Simulation summary

Formula	Symmetry	Theory	Remark	Result
orthorhombic Zr2CaBaO6	Pmm2	DFT-PBE	-	ρ 5.103 g/cm³; mean nearest-neighbor separation 2.175 angstrom; lattice parameter a 4.176 angstrom; lattice parameter b 8.335 angstrom; mean distance between the zirconium site and the 5 closest atoms 2.083 angstrom
monoclinic Pt2SnTiS8	C2/m	MACE-MPA-0 (machine-learned potential)	without LO-TO splitting	highest optical phonon frequency at Γ 324 cm-1